Calculated properties

post-reaction complex of the silylation Al(CH$_{3}$)$_{2}$Cl + Si$_{2}$Cl$_{6}$ → Al(SiCl$_{3}$)(CH$_{3}$)Cl + SiCl$_{3}$CH$_{3}$ in the gas phase, calculated as a singlet by PBE0-D3(BJ)//ωB97X-D3(BJ) (remark: not checked against measurements) → relative enthalpy at 298 K (vs. separated reactants) -70.6 kJ mol⁻¹
bixbyite In$_{2}$O$_{3}$ (space group Ia$\bar{3}$), O$_{i}$–Mo$_{In}$ center, charge 0, C1 symmetry, local vibrational mode: the 3rd highest of 6, mostly of atoms other than the defect's O by r²SCAN → squared amplitude of the normalized mass-weighted eigenvector on one O atom at a distance of 2.31 Å from the defect O 0.42, squared amplitude of the normalized mass-weighted eigenvector on one O atom at a distance of 2.49 Å from the defect O 0.23, proportion of the vibrational mode's kinetic energy localised on the oxygen of the defect 0.09, squared amplitude of the normalized mass-weighted eigenvector on one O atom at a distance of 2.39 Å from the defect O 0.08, kinetic energy fraction of the mode localized on an O atom near the defect 0.02
SiH3N(CH3)2 adsorbed on Ni/Si-terminated NiSi(111) precovered with 2.6 PF3 per nm², 1.16 nm² cell by RPBE//rev-vdW-DF2 (remark: the same calculation in rev-vdW-DF2 missed its lab check on clean surfaces; the layer rearranges into a higher form than its reference, and a lower one may exist; an adsorbed state may be short-lived; it may split as it lands; it binds differently on the clean surface) → change in adsorption energy relative to the clean surface (positive = weaker binding) 0.49 eV
the aqueous oxidation of the Ge-Si bond of GeH(SiH3)2-SiH3 (a cluster model of SiGe) by H2O2 with NH3, 3 further explicit waters, etchant at 1 mol/L, its parts already together, multistep oxidation by B3LYP-D4/C-PCM (remark: this method missed its lab check; ωB97M-V's barriers for Ge and SiGe are far above those from measured etch rates) → ΔG at 25 °C from the lower to the upper of the two points defining the ωB97M-V barrier 79.6 kJ mol⁻¹
Cu (space group Fm$\bar{3}$m), under (110)[001] shear, all other stress components relaxed by r²SCAN (remark: past the first instability in r2SCAN) → relative change in shear-plane spacing at 17.5% shear strain -0.7 %
gas-phase ion-pair formation e⁻ + SnCl2(PMe3) → SnCl(PMe3)⁺ + Cl⁻ + e⁻ by CCSD(T)//ωB97X-D3(BJ) (remark: not checked against measurements) → 0 K thermochemical threshold energy 6.42 eV
wurtzite GaN, Cd$_{Ga}$–Cd$_{Ga}$ center, charge +1, spin 3/2, about C1 symmetry, nucleus: Cd with 4 N at 2.11 to 2.19 Å, part of the defect, 2.14 Å from the atom with the most spin by DD-PBE0 on HSE06 geometries (remark: the isotropic part lacks core polarization) → isotropic part of the hyperfine interaction with cadmium-111 227 MHz, b(¹¹¹Cd) [A∥ = a + 2b] 8.10 MHz
gaseous MoCl(NMe2), name: chloro(dimethylamido)molybdenum by binary-encounter-Bethe (BEB) theory on G0W0 levels//ωB97X-D3(BJ) (remark: not checked against measurements) → maximum total EI cross section 18.4 Å², electron impact energy at maximum σ$_{ion}$ 69 eV
bare MgO(100), Zr atom (bonded to 4 N, and to O of the surface) of intact adsorbed Zr(NMe2)4, coverage 0.71 per nm² by PBEsol ΔSCF on r2SCAN+rVV10 geometries (remark: its lab check passed, but had no case like this; its calibration, in a metal, may not carry over; less sure for a transition metal in a compound) → Zr 3d5/2 binding energy (referenced to the vacuum level of the adsorbate-free surface, calibrated to one measured line) 184.78 eV
a free-standing (010) film of 6 cation layers cut from brookite (Pbca) TiO2, indexed on a 9.2 × 5.4 × 5.1 Å cell, with 5 H2O taken up on each face per 47 Å² cell by r2SCAN+rVV10 (remark: not checked against measurements; some molecules are loosely bound and turn easily; sensitive to the arrangement of H; the k-mesh can miss a band edge) → average ionization potential of the two surfaces 7.16 eV, electron affinity referenced to the mean vacuum level of the two surfaces 4.25 eV, calculated band gap (counting any surface states) 2.91 eV
amorphous Ga-Zn oxide (Ga:Zn = 1:2), O atom (bonded to 1 Ga and 3 Zn; 3.42 Å from the defect) at an O vacancy holding two H (charge +2; as one H on metal and a hydroxyl; the missing O was bonded to 1 Ga and 3 Zn; nearest metals Zn at 1.7 Å, Zn at 2.0 Å, Zn at 2.9 Å, Ga at 3.0 Å and Zn at 3.1 Å) by HSE06 on r2SCAN geometries (remark: such values missed their lab check; a learned potential made the glass; includes a lasting rearrangement of the glass) → ¹⁷O QCC (C_Q) -2.03 MHz
rutile O$_{2}$Sn (space group P4$_{2}$/mnm), Y$_{Sn}$ defect, total magnetic moment 1 μB for q = 0 and 0 μB for q = -1 by HSE → ΔQ (0/-1) 3.26 amu^½ Å, largest atom displacement on changing charge state, 0/-1 0.16 Å
subsurface interstitial O under the Si/Ti-terminated Ti5Si3(0001) surface, the most weakly bound atom of an adsorbed layer of 4.2 O atoms/nm² (2 per cell), with the others left on the surface, most stable site 2.15 to 4.3 Å deep by rev-vdW-DF2 (remark: run without spin, though it may be magnetic) → Δz of O from the topmost clean-surface atoms (positive outward) -3.86 Å, shortest O–Ti distance 2.16 Å, distance from O to its nearest O neighbor in the adlayer 4.61 Å, partial charge on O from Bader analysis -1.38 e
a-InGaZnO$_{4}$, reaction In-O + H2S → In-SH + H-O of one molecule with one In-O bond, at one representative 2.13 Å In–O bond, attacked In coordinated by 6 O, leaving O by 1 Ga and 2 In at 98° and 136° to that bond by r2SCAN+rVV10 (remark: this method missed its lab check on reaction energies; a learned potential made the glass; other bonds change too; the search is unsure in glasses with a metal; the molecule falls apart with no barrier) → G(products) − G(reactants) at 25 °C with each gas at 1 bar 2.32 eV, G(products) − G(reactants) at 400 °C with each gas at 1 bar 2.99 eV, G(products) − G(reactants) at 900 °C with each gas at 1 bar 3.85 eV
zinc-blende SeZn, Vac$_{Se}$–Li$_{Zn}$ center, ground-state structure at each charge state q by r²SCAN (remark: not checked against measurements) → defect relaxation volume in charge state +1 at E$_{F}$ = E$_{VBM}$ 17.5 Å3, charge-state +1 relaxation volume, Fermi level pinned to the conduction band edge 28.0 Å3, biaxial strain coefficient of the formation energy ((001) plane, tensile strain positive) in charge state +1, Fermi energy at the valence-band maximum -59 meV/%, strain derivative of the defect formation energy for uniaxial stress along [110] (tensile strain positive), charge state +1, E$_{F}$ at the VBM, minimum over defect orientations -38 meV/%, max ∂E$_{form}$/∂ε for [110] uniaxial stress, tension positive, maximum taken over orientations, charge state q = +1, ε$_{F}$ = VBM -21 meV/%
amorphous oxide of Ga and Zn in the atomic ratio 1:5, Zn atom (bonded to 4 O; 2.33 Å from the defect) at interstitial H (charge -1; as a hydroxyl; nearest metals Zn at 2.2 Å, Zn at 2.3 Å, Zn at 2.3 Å, Zn at 2.4 Å and Zn at 2.5 Å) by r²SCAN (remark: such values missed their lab check; a learned potential made the glass; it may ionize in a larger cell; metals trap two of the electrons, and in HSE06 such forms are almost never as stable as charge +1) → ⁶⁷Zn C_Q 36.9 MHz, asymmetry parameter η of the electric field gradient tensor 0.56
(111)-oriented TiN with O on every N site of the next growth layer and H attached to one of every three such O atoms, Zn atom (in C2H5Zn; bonded to C, and to 3 O of the surface) of the adsorbed product of the step O-H* + ZnEt2 → O-ZnEt* + C2H6, adsorbate coverage of 1.08 per nm² by RPBE ΔSCF on r2SCAN+rVV10 geometries (remark: its lab check passed, but had no case like this; an idealized termination; its calibration, in a metal, may not carry over; the product may have lower forms) → Zn 2p3/2 binding energy (referenced to the Fermi level, calibrated to one measured line) 1022.26 eV
Al$_{3}$Ni$_{2}$ (space group P$\bar{3}$m1), molybdenum diffusing by the vacancy mechanism, substitutional on the Ni site, paired with a Ni vacancy, chemical potentials limited by the elemental phases or spontaneous vacancy formation, competing compounds neglected by optB86b-vdW on r2SCAN geometries (remark: the same calculation in r2SCAN missed its lab check; an upper bound; diffusion in real samples may be far faster) → activation energy of diffusion with equilibrium vacancies, Ni-rich 3.48 eV, activation energy of diffusion with equilibrium vacancies, Al-rich 1.93 eV
amorphous oxide of In and Zn in the atomic ratio 5:1, O atom (bonded to 4 In; 2.98 Å from the defect) at interstitial H (charge -1; as a hydroxyl; nearest metals Zn at 2.4 Å, In at 2.6 Å, In at 2.9 Å, In at 3.0 Å and In at 3.0 Å) by LAK on r2SCAN geometries (remark: such values missed their lab check; a learned potential made the glass; the structure isn't a minimum in HSE06; it may ionize in a larger cell; metals trap two of the electrons, and in HSE06 such forms are almost never as stable as charge +1; includes a lasting rearrangement of the glass) → ¹⁷O QCC (C_Q) -1.40 MHz
AlH$_{3}$(N(CH$_{3}$)$_{3}$)* → AlH$_{2}$(N(CH$_{3}$)$_{3}$)* + H* on Rh(111) precovered with 6.0 Cl per nm², periodic surface cell of 1.01 square nanometres by harmonic transition-state theory on RPBE//rev-vdW-DF2 (remark: an adsorbed state may be short-lived; it may split as it lands; the saddle has no imaginary mode on a rigid slab; the saddle is mainly another motion than the bond's breaking; may be too fast, as any rise to the separated fragments isn't counted) → base-10 logarithm of the forward reaction rate constant in s⁻¹ at 200 °C 12.0, base-10 logarithm of the forward reaction rate constant in s⁻¹ at 300 °C 12.1, base-10 logarithm of the forward reaction rate constant in s⁻¹ at 400 °C 12.1
(OH + H)/Si(100)-(2×1) (one pair per dimer, all OH on one side of the row), Hf atom (in C16H41HfN4; bonded to 4 N, and to O of the surface) of reacted Hf(NEt2)4 (turned into C16H41HfN4 (with H from the slab, on O)), adsorbate coverage of 0.42 per nm² by HSE06 ΔSCF on r2SCAN+rVV10 geometries (remark: not checked against measurements; the surface is metastable, as it has a lower form; other products may be lower; less sure for a transition metal in a compound) → core-level Hf 4f7/2 binding-energy shift (relative to Hf bonded to 4 N in gaseous Hf(NEt2)4) 0.13 eV
gas-phase ligand exchange Ti(N(CH3)2)2Cl2 + Al(CH3)3 → Ti(N(CH3)2)(CH3)Cl2 + Al(N(CH3)2)(CH3)2 by transition-state theory with Eckart tunneling on r2SCAN-D4//ωB97X-D3(BJ) (remark: not checked against measurements; overstated, as the saddle lies below the reactants) → log₁₀ of the rate coefficient in cm³ molecule⁻¹ s⁻¹ at 100 °C in the high-pressure limit -18.1, log₁₀ of the rate coefficient in cm³ molecule⁻¹ s⁻¹ at 200 °C in the high-pressure limit -17.6, log₁₀ of the rate coefficient in cm³ molecule⁻¹ s⁻¹ at 300 °C in the high-pressure limit -17.2, log₁₀ of the rate coefficient in cm³ molecule⁻¹ s⁻¹ at 400 °C in the high-pressure limit -16.9
short-circuited W(110)/ZrO$_{2}$(001)/W(110) capacitor with a polar Pca2_1 film, 10-cation-plane slab, tungsten in the bcc structure strained in plane to fit the ferroelectric, abrupt interfaces, no domain walls, polarization taken relative to the cubic CaF2-type phase by r2SCAN+rVV10 (remark: this method missed its lab check; includes any change in the interface's bonding) → n-type SBH difference between polarization states (away from minus toward the electrode) -0.29 eV, effective interfacial screening length -0.023 Å
amorphous oxide of In and Ga in the atomic ratio 1:2, O atom (bonded to 3 In; 3.15 Å from the defect) at an O vacancy (charge +2; the missing O was bonded to 3 Ga; nearest metals Ga at 2.0 Å, Ga at 2.1 Å, Ga at 2.2 Å, In at 3.2 Å and Ga at 3.7 Å) by r²SCAN (remark: such values missed their lab check; a learned potential made the glass; includes a lasting rearrangement of the glass) → ¹⁷O QCC (C_Q) 5.43 MHz, asymmetry parameter η of the electric field gradient tensor 0.81
C (space group Fd-3m), interstitial C next to interstitial C, charge -1, C1 symmetry, local vibrational mode: the 3rd highest of 9 found about its light atoms, mainly a stretch of C-C by r²SCAN → harmonic frequency 1746 cm⁻¹, harmonic vibrational frequency with carbon-13 substituted for both of the defect's carbon-12 atoms 1710 cm⁻¹, harmonic wavenumber for ¹²C → ¹³C substitution at a site 1.35 Å from the C atom of the defect 1722 cm⁻¹
HfF$_{4}$ surface with (100) orientation, ligand transfer F* + SiI4 → I* + SiFI3, which hands I to a top Hf atom (originally bonded to 6 F), in-plane supercell area: 1.52 nm2 by rev-vdW-DF2//r2SCAN+rVV10 (remark: not checked against measurements; the product has a lower form) → energy of the separated products relative to the separated reactants 0.33 eV, ΔE$_{des}$ of the gaseous product 0.66 eV
gas-phase ligand transfer V(N(CH$_{3}$)$_{2}$)4 + Si$_{2}$H$_{6}$ -> VH(N(CH$_{3}$)$_{2}$)3 + CH$_{3}$N(CH$_{3}$)SiH$_{2}$SiH$_{3}$ by r2SCAN-D4//ωB97X-D3(BJ) (remark: not checked against measurements; the saddle lies below the separated products) → H(TS) − H(separated reactants) at 298 K on the doublet (S = 1/2) surface 41.8 kJ mol⁻¹
tin cluster (n = 3) on a bare WC(0001) substrate with an tungsten-terminated surface, before reaction with the surface by RPBE (remark: the same calculation in r2SCAN+rVV10 missed its lab check) → ΔE(upright or heaped − flat-lying) 1.99 eV
In_3 cluster on a 1T-PtSe$_{2}$ monolayer, putative global minimum, unreacted with the surface by rev-vdW-DF2 (remark: the same calculation in r2SCAN+rVV10 missed its lab check) → energy per atom to break the cluster up completely into isolated adatoms on the surface 0.03 eV, energy required to detach a single atom from the cluster onto the bare surface as an isolated adatom 0.13 eV, E$_{b}$ = (E$_{slab}$ + n E$_{atom}$ − E$_{cluster}$/slab)/n 1.85 eV
reaction Co(tmeda)Cl2* → Co(CH3N(CH2)CH2CH2N(CH3)CH3)Cl2* + H* on Si-terminated CoSi2(111) precovered with 5.4 CH3 per nm², 1.49 nm² cell, tmeda: tetramethylethylenediamine by r2SCAN+rVV10//rev-vdW-DF2 (remark: the same calculation in rev-vdW-DF2 missed its lab check on clean surfaces' barriers; the surface itself rearranges; any barrier to entering the layer is left out) → transition-state energy referenced to the vapour-phase reactant -0.51 eV
MgZn7Se8 (space group F-43m), Ir on Mg's site, an ordered alloy, in the growth that favours it most, with chemical potentials relative to the elements of 0 eV for Ir and -2.32 eV for Mg by r2SCAN with HSE06 band edges (remark: not checked against measurements) → ΔH$_{f}$ (E$_{F}$ = E$_{VBM}$ + E$_{g}$/2) 2.36 eV
Pt2Al3 (space group P-3m1), free-standing 0.65 nm diameter [10-10] nanowire, 15 atoms per repeat, as Al9Pt6 by r²SCAN (remark: partly reconstructed from the ideal cut) → Fermi-level DOS per atom 0.506 states/(eV atom)